Computed values

Task: estimate the vdW-DF2 result for Ca2CdZnSe4 [I-42m, #121].
Answer: conduction-band effective mass 0.18 m₀

Task: estimate the mBEEF result for XeF2 [I4/mmm] (-1.5% uniaxial strain along [001]).
Answer: conduction-band effective mass 1.49 m₀

Q: What does BLYP give for Mg6GeO8 [Fm-3m] (+1.6% biaxial strain in the (001) plane)?
A: The conduction-band effective mass is 0.37 m₀.

Task: estimate the PBEsol result for PbZrO3 [R-3, #148] (+1% uniaxial deformation along [0001]) (remark: doubtful: it relaxed to a cell whose proportions differ from the given one's by over 8%).
Answer: conduction-band effective mass 0.96 m₀

Q: What does GLLB-SC give for Hf2SnS2Se4 [P3m1, #156]?
A: The conduction-band effective mass is 0.49 m₀.

Q: What does LDA give for BeCdHgSe3 [Cm, #8]?
A: The conduction-band effective mass is 0.06 m₀.

Q: What does r²SCAN give for LiOsCl6 [R-3]?
A: The conduction-band effective mass is 1.08 m₀.

Q: What does r²SCAN+rVV10 give for Cd3MgS2Te2 [R3m, #160]?
A: The conduction-band effective mass is 0.14 m₀.

Task: estimate the HSE06+D3(BJ) result for CdClI [C2/m, #12].
Answer: conduction-band effective mass 0.29 m₀

Q: What does r²SCAN give for BaSrCa2S8 [P422, #89] (remark: doubtful: two programs disagree under PBEsol)?
A: The conduction-band effective mass is 0.61 m₀.

Q: What does HSE06 give for BaHfSb2O8 [C2/m] (on the lattice of BaHfAs2O8)?
A: The conduction-band effective mass is 0.49 m₀.

Task: estimate the r²SCAN+D4 result for C7H8N4Te [P21, #4] (remark: doubtful).
Answer: conduction-band effective mass 4.57 m₀

Q: What does PBEsol+D3(BJ) give for GeS2 [P42/nmc, #137] (at 4 GPa) (remark: doubtful: the k-points may have missed a band edge, or a crossing of bands)?
A: The conduction-band effective mass is 0.25 m₀.

Task: estimate the r²SCAN+D3(BJ) result for Y2H2FBr3 [P3m1, #156].
Answer: conduction-band effective mass 2.12 m₀

Task: estimate the r²SCAN+rVV10 result for BSe [Fmm2, #42] (remark: doubtful).
Answer: conduction-band effective mass 0.36 m₀

Task: estimate the PBEsol result for CsNaBr2 [P4/nmm, #129].
Answer: conduction-band effective mass 0.35 m₀

Q: What does PBEsol give for SrCuSBr [P4/nmm, #129] (remark: doubtful: the gap is so narrow that the bands may be inverted)?
A: The conduction-band effective mass is 0.35 m₀.

Task: estimate the TASK result for C8H32B6CrO2 [P21/c, #14] (at 4.5 GPa) (remark: not the ground state; doubtful: the run may have ended in a false, metastable or unconverged electronic or spin state).
Answer: conduction-band effective mass 5.95 m₀

Task: estimate the LDA+SOC result for β-oxygen (O) (remark: doubtful).
Answer: conduction-band effective mass 3.89 m₀

Task: estimate the HLE17 result for GeH3Cl [Cmc21] (-2% biaxial strain in the (001) plane).
Answer: conduction-band effective mass 0.75 m₀

Task: estimate the rVV10 result for C2N2Te2Se [Pnma, #62] (at 1 GPa).
Answer: conduction-band effective mass 0.58 m₀

Q: What does HSE12s give for MgTe [R-3m, #166]?
A: The conduction-band effective mass is 0.38 m₀.

Task: estimate the HSE06 result for PbBeZn2Se4 [P3m1].
Answer: conduction-band effective mass 0.91 m₀

Task: estimate the r²SCAN+D3(BJ) result for CH4N2Se [Pmc21, #26] (+5.4% [100]/[001] shear strain).
Answer: conduction-band effective mass 2.12 m₀

Q: What does PBEsol give for fluorite CaF2 (biaxially strained by +1.5% in the (110) plane)?
A: The conduction-band effective mass is 0.55 m₀.

Q: What does MS2 give for AgInSiSe4 [I-4]?
A: The conduction-band effective mass is 0.20 m₀.

Q: What does PBEsol give for CsS3F [R3m, #160]?
A: The conduction-band effective mass is 4.10 m₀.

Task: estimate the r²SCAN result for Rb2LaInO4 [P2/m, #10] (in the Rb2LaYO4 lattice).
Answer: conduction-band effective mass 0.34 m₀

Task: estimate the PBEsol result for CuAgCrO4 [I-4, #82].
Answer: conduction-band effective mass 0.59 m₀

Task: estimate the rVV10 result for C7H8O2Te [P-1] (at 1 GPa).
Answer: conduction-band effective mass 1.94 m₀

Q: What does LDA give for Zn8S6TeSe [Pm, #6]?
A: The conduction-band effective mass is 0.14 m₀.

Q: What does PBEsol give for KSrAs [P4/nmm] (on the lattice of KSrSb)?
A: The conduction-band effective mass is 0.18 m₀.